Simulation summary

formula  symmetry  method  result
vanadium(V) oxide  P21/c  r2SCAN+rVV10  me*[010] 1.1 m₀; me* at 20° from the (100) plane normal 1.2 m₀; me* at 20° from c 7.5 m₀
Cu3S4Te  Pmn21  r2SCAN  interband part of Im ε(ω) at a photon energy of 3 eV 6.6; interband part of Im ε(ω) at a photon energy of 5 eV 2.9
I6Pb2Sr  C2/m  r2SCAN+rVV10  volume 43.5 Å3/atom
Ba2Sr3Zn2  Cmmm  r2SCAN  interband part of Im ε(ω) at a photon energy of 0.5 eV 45; interband part of Im ε(ω) at a photon energy of 0.75 eV 31; interband part of Im ε(ω) at a photon energy of 1 eV 24; interband part of Im ε(ω) at a photon energy of 1.25 eV 18; interband part of Im ε(ω) at a photon energy of 1.5 eV 15; interband part of Im ε(ω) at a photon energy of 2 eV 7.3